crystal & symmetry & case & theory & remark & result \\
\hline
InAlBP3 & Imm2 & - & rSCAN & - & hole conductivity effective mass (directional harmonic mean) 0.274 m₀ \\
MnCo2Zn & R-3m & - & GGA-PBEsol & not the ground state; doubtful & E$_{form}$ 0.0 eV/atom \\
tetragonal TaIr$_2$In & P4/mmm, No. 123 & - & r2SCAN meta-GGA & - & average volume per atom 17 Å^3/atom \\
CH4N2Te & P21212 & at 0.5 GPa & r2SCAN+D3(BJ) & - & unit-cell edge length b 8.008 Å; lattice parameter c 6.072 Å; crystallographic density D$_x$ 2.695 g/cm³; avg. NN distance r$_{NN}$ 1.188 Å \\
orthorhombic InB$_3$AsSb$_3$ & Pmm2, No. 25 & - & r2SCAN meta-GGA & - & average volume per atom 22 Å^3/atom \\
rhombohedral Y$_6$WS$_{12}$ & R$\bar{3}$, No. 148 & - & PET-OMAD-S (machine-learned potential) & - & bulk modulus 64 GPa \\
InGa3Al2N6 & C222 & -1% biaxial strain in the (001) plane & r2SCAN meta-GGA & - & energy difference ΔE with respect to the unstrained lattice 1.906 meV per atom; average in-plane stress (tensile positive) -2.649 GPa \\
tetragonal MnIr$_4$Ge$_6$ & I$\bar{4}$2m, No. 121 & - & r2SCAN meta-GGA & not the ground state & average volume per atom 17 Å^3/atom \\